First-principles data

## C5 Ta2 Ti2 V1 in R-3m, (0001) plane strained biaxially by -1.5%
DFT-r2SCAN results
lattice strain perpendicular to the (0001) planes: 0.892 %

## C1 Fe2 In2 Se1 in P4mm, (001) plane strained biaxially by +0.8%
DFT-PBEsol results
mean atomic volume: 17 Å³ per atom